r²SCAN run on Zn2SiO4-II, electron trapped by its own lattice distortion (remark: no self-trapped carrier was found) finished: self-trapping energy = 0.00 eV
r²SCAN run on ordered Ge0.5Si0.5O2 (P3121), electron trapped by its own lattice distortion finished: self-trapping energy = 0.29 eV, Ec − Et = 2.52 eV, lattice distortion energy = 2.23 eV
r²SCAN run on RbTiO(PO4) (Pna21), self-trapped electron finished: self-trapping energy = 0.80 eV, Ec − Et = 1.78 eV, lattice distortion energy = 0.98 eV, activation energy for hopping = 0.22 eV
r²SCAN run on Li2MgBr4 (Cmmm), electron trapped by its own lattice distortion finished: self-trapping energy = 0.03 eV, Ec − Et = 1.47 eV, lattice distortion energy = 1.44 eV
r²SCAN run on BaAgScS3 (Pnma), self-trapped hole (STH) (remark: no self-trapped carrier was found) finished: self-trapping energy = 0.00 eV
r²SCAN run on CsMgH3 (R-3m), electron trapped by its own lattice distortion (remark: no self-trapped carrier was found) finished: self-trapping energy = 0.00 eV
r²SCAN run on Pb2SmAl3O8 (Pn-3m), self-trapped electron (remark: The perfect crystal gains by a distortion that a defect or a carrier set off in another calculation, so it is probably unstable at 0 K, and these numbers are for the undistorted form) finished: self-trapping energy = 0.24 eV, Ec − Et = 1.35 eV, lattice distortion energy = 1.11 eV
r2SCAN+rVV10 run on Ag2CdSnSe3S (Cm), self-trapped hole (STH) (remark: no self-trapped carrier was found) finished: self-trapping energy = 0.00 eV
r²SCAN run on AgZnPO4 (P21/c), self-trapped hole (STH) finished: self-trapping energy = 0.69 eV, height of the level above the top of the valence band = 1.67 eV, lattice distortion energy = 0.98 eV, activation energy for hopping = 0.20 eV
r²SCAN run on Ca2Al2Sn2O9 (Pbcn), self-trapped hole finished: self-trapping energy = 0.80 eV, height of the level above the top of the valence band = 2.01 eV, lattice distortion energy = 1.21 eV, activation energy for hopping = 0.39 eV
r2SCAN+rVV10 run on sulvanite-type Cu3TaTe4, self-trapped hole (STH) (remark: no self-trapped carrier was found) finished: self-trapping energy = 0.00 eV
r2SCAN+rVV10 run on ordered Cd0.25Zn0.75Se (Amm2), self-trapped hole (STH) (remark: no self-trapped carrier was found) finished: self-trapping energy = 0.00 eV
r²SCAN run on inverse spinel MgGa2O4 (P4122), self-trapped hole (STH) finished: self-trapping energy = 0.57 eV, height of the level above the top of the valence band = 1.77 eV, lattice distortion energy = 1.20 eV, activation energy for hopping = 0.09 eV
r²SCAN run on BaZnO2 (P3121), self-trapped electron (remark: no self-trapped carrier was found) finished: self-trapping energy = 0.00 eV
r2SCAN+rVV10 run on ZrS2 (P63mc), electron trapped by its own lattice distortion (remark: no self-trapped carrier was found) finished: self-trapping energy = 0.00 eV
r²SCAN run on Ruddlesden–Popper Nd2Ti2O5S2, self-trapped hole (STH) (remark: no self-trapped carrier was found) finished: self-trapping energy = 0.00 eV
r²SCAN run on Zn2Sn2AsP3 (C2), self-trapped hole (STH) (remark: no self-trapped carrier was found) finished: self-trapping energy = 0.00 eV
r²SCAN run on BaSn2O3 (C2/c), self-trapped hole (STH) (remark: no self-trapped carrier was found) finished: self-trapping energy = 0.00 eV
r2SCAN+rVV10 run on TeSe2 (R-3m), electron trapped by its own lattice distortion (remark: no self-trapped carrier was found) finished: self-trapping energy = 0.00 eV
r²SCAN run on MgGeAs2 (I-42d), self-trapped electron (remark: no self-trapped carrier was found) finished: self-trapping energy = 0.00 eV
r²SCAN run on zincospiroffite (Zn2Te3O8), electron trapped by its own lattice distortion finished: self-trapping energy = 1.03 eV, Ec − Et = 2.72 eV, lattice distortion energy = 1.69 eV, activation energy for hopping = 0.51 eV
r²SCAN run on Cu2Al2SeS3 (C2), self-trapped hole (STH) (remark: no self-trapped carrier was found) finished: self-trapping energy = 0.00 eV
r²SCAN run on CaO2 (C2/c), electron trapped by its own lattice distortion finished: self-trapping energy = 2.43 eV, Ec − Et = 4.03 eV, lattice distortion energy = 1.60 eV
r²SCAN run on BaCa(CO3)2 (P21/m), self-trapped hole finished: self-trapping energy = 0.83 eV, height of the level above the top of the valence band = 2.05 eV, lattice distortion energy = 1.22 eV, activation energy for hopping = 0.22 eV
r²SCAN run on Na2PtSe2 (Cmc21), electron trapped by its own lattice distortion (remark: no self-trapped carrier was found) finished: self-trapping energy = 0.00 eV
r²SCAN run on ordered ZnTe0.2Se0.8 (I-4m2), electron trapped by its own lattice distortion (remark: no self-trapped carrier was found) finished: self-trapping energy = 0.00 eV
r²SCAN run on chalcopyrite MgSiP2 (I-42d), self-trapped hole (STH) (remark: no self-trapped carrier was found) finished: self-trapping energy = 0.00 eV
r²SCAN run on NaPr(SeO4)2 (P-1), self-trapped hole (STH) finished: self-trapping energy = 0.90 eV, height of the level above the top of the valence band = 2.22 eV, lattice distortion energy = 1.32 eV
r2SCAN+rVV10 run on VOF3 (P21/c), electron trapped by its own lattice distortion finished: self-trapping energy = 0.82 eV, Ec − Et = 1.74 eV, lattice distortion energy = 0.92 eV, activation energy for hopping = 0.30 eV
r²SCAN run on Ba2CaUO6 (C2/m), electron trapped by its own lattice distortion finished: self-trapping energy = 0.79 eV, Ec − Et = 1.58 eV, lattice distortion energy = 0.79 eV
r²SCAN run on LaZnPO (P4/nmm), self-trapped hole (STH) (remark: no self-trapped carrier was found) finished: self-trapping energy = 0.00 eV
r2SCAN+rVV10 run on InAsSe3 (Cmc21), self-trapped hole (STH) (remark: no self-trapped carrier was found) finished: self-trapping energy = 0.00 eV